At the r²SCAN with semicore states level, an O atom (bonded to 1 In and 2 Ga at 1.87 to 2.12 Å) in amorphous In-Ga oxide (In:Ga = 1:5) (defect-free, quenched sample 4) (remark: such values missed their lab check; a learned potential made the glass; the sign means little, as η is near 1) shows a C_Q(¹⁷O) of -3.41 MHz.
At the LAK on r²SCAN geometries level, an O atom (bonded to 3 In and 1 Zn; 3.91 Å from the defect) at an O vacancy (charge +2; the missing O was bonded to 1 In and 3 Zn; nearest metals Zn at 1.9 Å, Zn at 2.3 Å, Zn at 2.4 Å, In at 2.5 Å and In at 3.3 Å) in amorphous indium zinc oxide with an atomic In:Zn ratio of 2:1 (remark: such values missed their lab check; a learned potential made the glass) shows a C_Q(¹⁷O) of -2.06 MHz.
At the HSE06 on r²SCAN geometries level, an O atom (bonded to 1 In, 2 Ga and 1 Zn; 2.96 Å from the defect) at an O vacancy holding one H (charge +1; as H on metal; the missing O was bonded to 1 In and 2 Ga; nearest metals Ga at 1.8 Å, Ga at 1.9 Å, In at 2.4 Å, Ga at 3.2 Å and Ga at 3.5 Å) in amorphous In-Ga-Zn-O (In:Ga:Zn = 1:4:1) (remark: such values missed their lab check; a learned potential made the glass) shows a C_Q(¹⁷O) of -4.50 MHz.
At the r²SCAN with semicore states level, an O atom (bonded to 1 In, 1 Ga and 1 Zn at 1.83 to 2.08 Å) in amorphous In-Ga-Zn oxide (In:Ga:Zn = 2:1:3) (defect-free, quenched sample 3) (remark: such values missed their lab check; a learned potential made the glass) shows a C_Q(¹⁷O) of 3.37 MHz.
According to LAK on r²SCAN geometries, an O atom (bonded to 3 In; 3.62 Å from the defect) at interstitial H (charge -1; as a hydroxyl; nearest metals In at 2.6 Å, Ga at 2.8 Å, In at 2.9 Å, Ga at 3.0 Å and In at 3.1 Å) in amorphous In-Ga-Zn-O (In:Ga:Zn = 2:3:1) (remark: such values missed their lab check; a learned potential made the glass; metals trap two of the electrons, and in HSE06 such forms are almost never as stable as charge +1; includes a lasting rearrangement of the glass) has a C_Q(¹⁷O) of 4.91 MHz.
According to r²SCAN with semicore states, an O atom (bonded to 2 In and 2 Zn at 1.99 to 2.18 Å) in amorphous indium zinc oxide with an atomic In:Zn ratio of 1:2 (non-defective cell, melt-quench realization 6) (remark: such values missed their lab check; a learned potential made the glass) has a C_Q(¹⁷O) of 2.75 MHz.
According to r2SCAN, an O atom (bonded to 2 In and 1 Ga; to 3 In and 1 Ga without the defect; 2.73 Å from the defect) at an O vacancy holding two H (charge 0; as two H on metals; the missing O was bonded to 3 In and 1 Ga; nearest metals In at 2.1 Å, Ga at 2.2 Å, In at 2.4 Å, In at 2.4 Å and Ga at 3.7 Å) in amorphous In-Ga-Zn-O (In:Ga:Zn = 3:2:1) (remark: such values missed their lab check; a learned potential made the glass) has a C_Q(¹⁷O) of 4.22 MHz and an electric-field-gradient (EFG) asymmetry η of 0.37.
According to LAK on r²SCAN geometries, an O atom (bonded to 1 In and 2 Ga at 1.83 to 2.13 Å) in amorphous InGaZnO4 (cooled at 3 K/ps) (defect-free, quenched sample 6) (remark: such values missed their lab check; a learned potential made the glass) has a C_Q(¹⁷O) of 4.48 MHz.
At the r²SCAN with semicore states level, an O atom (bonded to 4 In at 2.13 to 2.31 Å) in amorphous indium gallium oxide with an atomic In:Ga ratio of 3:1 (non-defective cell, melt-quench realization 5) (remark: such values missed their lab check; a learned potential made the glass) shows a C_Q(¹⁷O) of 2.03 MHz.
According to LAK on r²SCAN geometries, an O atom (bonded to 3 In and 1 Ga; 3.13 Å from the defect) at an O vacancy (charge 0; the missing O was bonded to 2 In and 1 Ga; nearest metals In at 1.6 Å, Ga at 1.7 Å, In at 2.6 Å, In at 3.3 Å and In at 3.6 Å) in amorphous indium gallium oxide with an atomic In:Ga ratio of 2:1 (remark: such values missed their lab check; a learned potential made the glass) has a C_Q(¹⁷O) of 2.18 MHz.
At the LAK on r²SCAN geometries level, an O atom (bonded to 2 In and 2 Ga; 2.90 Å from the defect) at interstitial H (charge -1; as H on metal; nearest metals Ga at 1.7 Å, In at 1.9 Å, Ga at 3.1 Å, Ga at 3.2 Å and In at 3.2 Å) in amorphous indium gallium oxide with an atomic In:Ga ratio of 1:2 (remark: such values missed their lab check; a learned potential made the glass; usually not the lowest form at this charge; includes a lasting rearrangement of the glass) shows a C_Q(¹⁷O) of -2.75 MHz.
According to HSE06 on r²SCAN geometries, an O atom (bonded to 2 Ga and 2 Zn; 2.78 Å from the defect) at an O vacancy with one H 2.9 Å away (charge -1; as H on metal; the missing O was bonded to 3 Ga; the metals nearest to the vacant site are Ga at 1.6 Å, Ga at 1.6 Å, Ga at 2.1 Å, Ga at 3.4 Å and Ga at 3.4 Å) in amorphous Ga-Zn oxide (Ga:Zn = 5:1) (remark: such values missed their lab check; a learned potential made the glass; metals trap two of the electrons) has a C_Q(¹⁷O) of -1.79 MHz.
According to HSE06 on r²SCAN geometries, an O atom (bonded to 1 Ga and 2 Zn; 3.25 Å from the defect) at interstitial H (charge -1; as H on metal; nearest metals Ga at 1.6 Å, Zn at 2.1 Å, Zn at 2.8 Å, Ga at 2.9 Å and Zn at 3.5 Å) in amorphous gallium zinc oxide with an atomic Ga:Zn ratio of 2:1 (remark: such values missed their lab check; a learned potential made the glass; usually not the lowest form at this charge; includes a lasting rearrangement of the glass) has a C_Q(¹⁷O) of 5.87 MHz.
According to r²SCAN with semicore states, an O atom (bonded to 3 In and 1 Zn at 2.03 to 2.40 Å) in amorphous In-Ga-Zn oxide (In:Ga:Zn = 2:1:2) (defect-free, quenched sample 7) (remark: such values missed their lab check; a learned potential made the glass) has a C_Q(¹⁷O) of 4.81 MHz.
At the r²SCAN with semicore states level, an O atom (bonded to 4 In at 2.07 to 2.55 Å) in amorphous indium zinc oxide with an atomic In:Zn ratio of 5:1 (non-defective cell, melt-quench realization 3) (remark: such values missed their lab check; a learned potential made the glass) shows a C_Q(¹⁷O) of 3.53 MHz.
At the HSE06 on r²SCAN geometries level, an O atom (bonded to 2 In, 1 Ga and 1 Zn; 3.01 Å from the defect) at an O vacancy holding one H (charge +1; as H on metal; the missing O was bonded to 2 In and 1 Ga; nearest metals Ga at 2.0 Å, In at 2.3 Å, In at 2.7 Å, Zn at 3.7 Å and Ga at 3.8 Å) in amorphous In-Ga-Zn-O (In:Ga:Zn = 10:1:1) (remark: such values missed their lab check; a learned potential made the glass) shows a C_Q(¹⁷O) of -2.63 MHz.